First-principles data

FeGa₃O₆ (#146) was studied in PET-OMat-S (machine-learned potential), where its mixing energy relative to Fe₂O₃ and Ga₂O₃ in the R3̄c structure equals -5.159 meV atom⁻¹.